DFT results

[DFT (PBEsol)] (001)-stacked superlattice of perovskite-structured BaTiO3 and BaSnO3, 2 and 2 cation planes in turn, stress-free, space group Amm2, pseudocubic axes a ≤ b (remark: the same calculation in r2SCAN+rVV10 missed its lab check; its symmetry isn't settled): frequency of the soft mode polarized along a = 128 cm⁻¹, soft-mode frequency (E ∥ b) = 128 cm⁻¹, ω_soft (E ∥ c) = 137 cm⁻¹, soft-mode fraction of the ionic dielectric tensor component ε_ion,aa = 0.10, ratio of the soft-mode dielectric strength to the ionic permittivity along b = 0.10, fractional soft-mode contribution to ε_ion along c = 0.26
[RPBE on r²SCAN geometries] Na on W's site in amorphous W64B20N16, mean over sites (remark: not checked against measurements; a learned potential made the glass): formation energy of the substitutional atom, bulk Na and W references = 2.65 eV
[optB88-vdW//rev-vdW-DF2] surface reaction Si2H6(ad) → SiH3SiH2(ad) + H(ad) on the Si termination of C54-TiSi2(111) in the presence of 15.4 preadsorbed F atoms per nm², supercell area of 1.36 nm² (remark: the same calculation in rev-vdW-DF2 missed its lab check on clean surfaces' barriers; the layer has a lower arrangement that the search missed; the surface itself rearranges; counts from the reactant's rearranged layer; the top may be too high, as its layer is in a higher form than the reactant's; may include a further rebuilding of the surface): saddle-point energy with respect to the gaseous reactant = 1.19 eV
[a collision-limit estimate on PBE0-D3(BJ)] gas-phase reaction AlMeCl2(NH2Me) → AlMeCl2 + MeNH2 (remark: not checked against measurements): log10 of the upper limit to the high-pressure-limit rate constant (s⁻¹) at 200 °C = 2.1, log10 of the upper limit to the high-pressure-limit rate constant (s⁻¹) at 300 °C = 5.0, log10 of the upper limit to the high-pressure-limit rate constant (s⁻¹) at 400 °C = 7.0
[HSE06 hybrid DFT] Si0.75Ge0.25(110)/SiO2 interface with Si0.75Ge0.25 pseudomorphically strained to Si, Si dangling bond (backed by three Si, a centre of the Pb family) near the interface, 0.7 Å into the Si0.75Ge0.25 from interface 2, total charge 0, reaction: Si-H + H2O → Si-OH + H2 (remark: one path at one site in one model; the bonds that change differ from those named; the products have a lower arrangement; not checked against measurements): reverse activation energy = 0.98 eV
[r2SCAN meta-GGA] interstitial B at the coincidence interface of Si-terminated NiSi2(111) with O-terminated α-quartz SiO2(0001), most stable solute position, Γ = 1/0.88 atoms/nm², 7:4 interface supercell, twisted by 19.1°, SiO2 lattice strained 2.4% and 2.4% (remark: an idealized interface, with no sites tried inside the SiO2; the partner has distorted): shortest B–O interatomic distance involving the solute = 1.40 Å, q_Bader of the B solute = 0.19 e, on-site moment of the B solute by Hirshfeld population analysis = 0.00 μ_B, V_Vor(B solute) = 11.5 Å³
[r2SCAN meta-GGA] interstitial H near the orthorhombic HfO2(100)/amorphous Al2O3 interface, 3.6 Å from interface 1 in a-Al2O3, bonded to 1 O for q = +1 and to 2 Al for q = -1 (remark: one site in one model; shallow levels aren't counted; includes a wider rearrangement of the stack): preferred charge state with E_F at the top of the valence band of orthorhombic HfO2 = 1 e, stable charge state with the Fermi level at the CBM of orthorhombic HfO2 = -1 e
[r²SCAN+rVV10] amorphous Si2N2O with 1.7 NH2, 3.4 OH and 3.4 NH per nm², etch step (*N)(*O)2SiF + H2O(g) → (*O)2SiF(OH) + *NH (H2O breaking the Si-N back bond), at the Si that starts bonded to F at 1.59, O at 1.62, O at 1.62 and N at 1.70 Å, whose 1.70 Å bond breaks, 1.18 nm² cell (remark: its edge-sharing tetrahedra may be unusually reactive; one patch of a glass that a learned potential made; one site of one small amorphous model; the path runs on past a lower adduct; the surface is metastable, as it has a lower form): ΔE_ZPE for forming the product from the separated reactants = 0.09 eV
[RPBE//rev-vdW-DF2] Ru(Me-amd)2(CO)2 adsorbed on Ru(0001) precovered with 5.0 H per nm², 1.59 nm² cell, Me-amd: N,N'-dimethylacetamidinate (remark: the same calculation in rev-vdW-DF2 missed its lab check on clean surfaces; the search may have missed a lower arrangement of the layer): E_ads (negative if bound) = -0.51 eV, change in adsorption energy relative to the clean surface (positive = weaker binding) = 0.28 eV
[r2SCAN meta-GGA] amorphous indium-gallium oxide (1:2 In:Ga), O atom (bonded to 1 In and 2 Ga at 1.82 to 2.19 Å), melt-quench model no. 4, without defects (remark: such values missed their lab check; a learned potential made the glass): nuclear quadrupole coupling constant C_Q of ¹⁷O = 6.14 MHz, EFG asymmetry parameter η = 0.27
[PBEsol on HSE06 geometries] amorphous HfO2 on amorphous In2O3, O vacancy with 2 N in place of 2 O beside it (charge +6; 0.7 Å into the amorphous In2O3 from the interface; nearest its centre are O at 1.1 Å, Hf at 1.2 Å and N at 2.1 Å) in a stack (remark: atoms' shifts narrowly missed their lab check; one small model of the interface; includes a wider rearrangement of the stack; an unsure alignment; atoms move off their sites; the defect has rebonded away from its first site): initial-state O 1s BE with the defect minus that without it, for one atom 5.0 Å from the defect center = 0.15 eV
[r2SCAN meta-GGA] HfZrO4 (space group Pc), Al on Hf's site next to Ti on Hf's site, polar orthorhombic phase, Hf and Zr in alternate (001) planes, charge -1, atom: Ti with 7 O at 1.88 to 2.60 Å, part of the defect: ground-state Bader charge of Ti = 2.32 e
[HSE06 on r²SCAN geometries] amorphous In-Ga-Zn oxide (In:Ga:Zn = 1:4:1), In atom (bonded to 6 O at 2.10 to 2.20 Å), defect-free, quenched sample 3 (remark: such values missed their lab check, which had only other elements; a learned potential made the glass): C_Q (e²qQ/h) of ¹¹⁵In = 93 MHz
[harmonic transition-state theory on rev-vdW-DF2] the reaction MoO2(acac)2* + H* → MoO2(acac)* + Hacac* on Mo(110) precovered with 4.6 H per nm², 1.75 nm² cell, Hacac: acetylacetone (enol), acac: acetylacetonate (remark: this method missed its lab check on clean surfaces' barriers; an adsorbed state may be short-lived; the barrier may be too high, as the path starts above the reactants' lowest state; the barrier may be too low, as DFT didn't follow the whole path; a lower path may have been missed; only an estimate, as no saddle converged; may be too fast, as any rise to the separated fragments isn't counted): log10 of the forward rate coefficient in s⁻¹ per surface site at 200 °C, for unit coverages of the reactants = -8.0, log10 of the forward rate coefficient in s⁻¹ per surface site at 300 °C, for unit coverages of the reactants = -4.1, log10 of the forward rate coefficient in s⁻¹ per surface site at 400 °C, for unit coverages of the reactants = -1.4
[r2SCAN meta-GGA] zinc-blende Ge0.5Si0.5 (space group F-43m, cubic), carbon interstitial (C(i)), ordered cell, defect charge +1, 1 unpaired spin: on-site force constant of C along the softest direction = 3.5 eV/Å², middle eigenvalue of the on-site force-constant matrix of C = 21.3 eV/Å², maximum principal value of the onsite force-constant tensor Φ_ii of the carbon atom = 28.5 eV/Å²
[r²SCAN with half a core hole] amorphous Ga-Zn oxide (Ga:Zn = 5:1), O atom (neighbours Ga at 1.85 Å (which has 4 O), Ga at 1.91 Å (5 O), Ga at 2.00 Å (5 O)), defect-free, quenched sample 4, 1 eV broadening, energy scale calibrated to ZnO's measured peak (remark: not checked against measurements; a learned potential made the glass): maximum cross-section σ_max of the 1st of 4 O K-edge absorption peaks = 1.07 Mb, σ_abs at O K-edge peak 2 of 4 = 1.06 Mb, O K-edge XANES intensity at the top of peak 3 of 4 (as a cross section) = 1.04 Mb, O K-edge XAS intensity at the top of peak 4 of 4 (as a cross section) = 0.89 Mb